Simulation summary

formula  system  method  mean Bader charge on 4 N atoms at 1.8 Å from the defect centre [e]  mean Bader charge on 11 Ga atoms at 3.1 Å from the defect centre [e]  QTAIM charge of a single N atom 3.3 Å away from the defect centre [e]
GaN  Be(Ga), net charge -1 e  r2SCAN  -1.73  1.60  -1.61